DFT results

formula & space group & case & theory & remark & magnetic moment per atom [Bohr magnetons per atom] \\
\hline
Na2UO3 & C2/m, #12 & - & mBEEF & doubtful: the cell isn't fully relaxed & 0.3 \\
MgCrF6 & R-3, #148 & - & OFR2 & - & 0.2 \\
Hf3VCo4 & P4/mmm, #123 & biaxially strained by +2% in the (001) plane, cell otherwise fixed & HSE06 & - & 0.6 \\
CoNi2Sn & P4/mmm, #123 & - & LDA & - & 0.2 \\
Co2GaGe & Fm-3m & +2.25% uniaxial strain along [111], other dimensions held & WC & - & 0.3 \\
MnPd5As & P4/mmm, #123 & (001) plane strained biaxially by -3% & v2-sregTM & not the ground state & 0.0 \\
C2H8MnN2O4Te2 & P21/c & at 8 GPa & LDA+U & - & 0.3 \\
Mn2Fe3Al4 & P-3m1, #164 & 12 GPa & HSE06 & - & 1.6 \\
Cu2NiO2 & C2/c & spins up-up-down-down & LDA & - & 0.0 \\
Ba2Ni3O5 & Immm & on the lattice of Ba2Cu3O5 & r²SCAN & doubtful: two programs disagree under PBEsol & 0.4 \\
Hf2TiCrN4 & Pmm2, #25 & (100) plane strained biaxially by +1.6% & LDA & - & 0.2 \\
Co3Al2 & R-3m, #166 & - & GGA-PBEsol & - & 0.5 \\